First-principles data

r2SCAN+rVV10 gives a C atom (bonded to 3 H and Al) of intact adsorbed AlMeCl2 on α-cristobalite SiO2(101) surface with 2.4 OSi(CH3)3 and 2.4 OH groups per nm² (surface coverage 0.61 nm⁻²) (remark: one of several forms of this termination) a C–H bond length of 1.09 Å, a C–Al bond length of 1.94 Å and a perpendicular height above the outermost heavy atom of the adsorbate-free substrate of -0.5 Å.
r2SCAN+rVV10 gives a C atom (in C4H14N2OZr; bonded to 3 H and N; one of 4 alike) of the adsorbed product of the step O-Zr(NMe2)3* + H2O → O-Zr(NMe2)2(OH)* + HNMe2 (earlier: Zr(NMe2)4 binds at O-H and loses NMe2 as HNMe2) on amorphous Ta2O5 bearing 4.7 OH groups per square nanometer (surface coverage 0.79 nm⁻²) (remark: one small patch, and a learned potential made the glass; the surface is metastable, as it has a lower form; one NMe2 had taken a further hydrogen beforehand, which the equation doesn't show; the product may have lower forms) a C–H bond length of 1.09 Å, a C–N bond length of 1.48 Å and a perpendicular height above the outermost heavy atom of the adsorbate-free substrate of 0.2 Å.
r2SCAN+rVV10 predicts that a C atom (bonded to 3 H and C) of intact adsorbed (1,5-cyclooctadiene)(ethylcyclopentadienyl)iridium on adsorbate-free Ir(111) (surface coverage 0.63 nm⁻²) (remark: partly dissociated, with a bond stretched by over 18%) has a C–H bond length of 1.09 Å, an internuclear distance of the carbon-carbon bond of 1.52 Å and a perpendicular height above the outermost heavy atom of the adsorbate-free substrate of 4.6 Å.
r2SCAN+rVV10 predicts that a C atom (bonded to H and C, and to 3 Ru of the surface) of intact adsorbed dicobalt hexacarbonyl tert-butylacetylene on bare Ru(0001) (coverage 0.63 per nm²) (remark: partly dissociated, with a bond stretched by over 18%) has a C–H bond length of 1.18 Å, an internuclear distance of the carbon-carbon bond of 1.43 Å, a minimum adsorbate–substrate bond length d(C–Ru) of 2.07 Å, a d_max(C–Ru_surf) of 2.26 Å and a perpendicular height above the outermost heavy atom of the adsorbate-free substrate of 1.6 Å.
r2SCAN+rVV10 predicts that a C atom (in C7H9Mn; bonded to H, 2 C and Mn; one of 4 alike) of the adsorbed product of the step Si-H* + Mn(EtCp)2 → Si-Mn(EtCp)* + EtCpH on Si(100)-(2×1), with one H on each dimer atom (coverage 0.85 per nm²) (remark: the product may have lower forms) has a C–H bond length of 1.08 Å, an internuclear distance of the carbon-carbon bond of 1.42 Å, a C–Mn bond length of 2.32 Å and a perpendicular height above the outermost heavy atom of the adsorbate-free substrate of 4.5 Å.
r2SCAN+rVV10 gives a C atom (in C7H11HfN; bonded to H, 2 C and Hf; one of 5 alike) of the adsorbed product of the step O-H* + O-Hf(C5H5)(NMe2)2* → (O)2Hf(C5H5)(NMe2)* + HNMe2 (earlier: HfCp(NMe2)3 binds at O-H and loses NMe2 as HNMe2) on hydroxylated m-ZrO2(001) at a bridging OH coverage of 7.5 nm⁻² (surface coverage 0.93 nm⁻²) (remark: the product may have lower forms) a C–H bond length of 1.08 Å, a C-C bond length (min) of 1.41 Å, a largest bond length d(C–C) of 1.42 Å, a C–Hf bond length of 2.57 Å and a perpendicular height above the outermost heavy atom of the adsorbate-free substrate of 3.5 Å.
r2SCAN+rVV10 gives a C atom (bonded to H and 2 C, and to C of the surface) of intact adsorbed acetylacetone (enol) on bare diamond(100), with symmetric dimers (2×1) (coverage 0.99 per nm²) (remark: at best metastable, as a reacted form is lower) a C–H bond length of 1.09 Å, an internuclear distance of the carbon-carbon bond of 1.57 Å, a C–C bond distance to the substrate surface of 1.59 Å and a perpendicular height above the outermost heavy atom of the adsorbate-free substrate of 1.6 Å.
r2SCAN+rVV10 predicts that a C atom (bonded to 2 H, N and C; one of 2 alike) of intact adsorbed SiH3(NEt2) on bare NiSi(010), in the setting Pnma, whose b is the shortest axis (coverage 0.89 per nm²) (remark: the thin slab distorts; the surface is metastable, as it has a lower form) has a C–H bond length of 1.09 Å, a C–N bond length of 1.50 Å, an internuclear distance of the carbon-carbon bond of 1.52 Å and a perpendicular height above the outermost heavy atom of the adsorbate-free substrate of 2.5 Å.